Calculated properties

According to SevenNet-0 (machine-learned potential), Fe2Co2Ni [R3m] has a frequency of the lowest Γ-point optical mode (negative values denote imaginary frequencies) of 62.86 cm⁻¹. At the DFT-PBEsol level, NiTi2 [Fm-3m] (on the lattice of NiCu2) shows a frequency of the lowest Γ-point optical mode (negative values denote imaginary frequencies) of 317.7 cm⁻¹. At the SevenNet-0 (machine-learned potential) level, HgZnSTe [R3m] shows a frequency of the lowest Γ-point optical mode (negative values denote imaginary frequencies) of 41.77 cm⁻¹. According to DFT-PBEsol, MgAgZn2 [Fm-3m] (at 8 GPa) (remark: without LO-TO splitting) has a highest optical phonon frequency at Γ of 281 cm⁻¹. At the PBE+U level, Ca3CoO4F [I4/mcm] shows a formation energy of -2.87 eV per atom. At the DFT (LDA) level, WVS2Se2 [P3m1] (at 1.5 GPa) shows a magnetic moment of 0.11 μB/atom. According to DFT-PBE, Sn2BiTaO6 [No. 148] (same cell size and shape as Pb2BiTaO6) has a calculated minimum direct band gap of 2.032 eV. According to DFT-PBEsol, Ge2Si9C [P3m1] (+1.6% biaxial strain in the (0001) plane) has a volume of 19.5 Å^3/atom. According to rVV10, BiTeCl [No. 186] has a volume of 33.6 Å^3/atom. At the DFT-r2SCAN level, B2 MnAu [Pm-3m] shows an electronic DOS in a window of about ±0.4 eV centered on the Fermi energy of 0.431 states/eV per atom and a maximum local spin moment of 4.187 μB. As measured, MnAu (phase not stated) has an ordered moment of 4.6 μB (for Mn, neutron diffraction). At the DFT-PBEsol level, Co5Pd [No. 8] (magnetic ordering: ferromagnetic) shows an electronic DOS in a window of about ±0.2 eV centered on the Fermi energy of 0.856 states/eV per atom, an electron spin polarization in an energy window around EF of -66.61 % and a maximum local spin moment of 1.766 μB. According to DFT-PBE, Ti3Mo3Al2C4 [No. 164] has an electronic DOS in a window of about ±0.4 eV centered on the Fermi energy of 0.385 states/eV per atom. At the SevenNet-0 (machine-learned potential) level, ThNi2H2 [P6/mmm] shows a formation energy of -0.42 eV per atom. At the DFT-r2SCAN level, RbAuTe2 [No. 194] (same cell size and shape as RbYTe2) shows a calculated Eg of 0.00 eV. At the WC level, In2ClBr [No. 166] shows a calculated minimum direct band gap of 0.988 eV. According to DFT-PBE, Cs3CeF6 [Fm-3m] has a maximum local spin moment of 0.917 μB.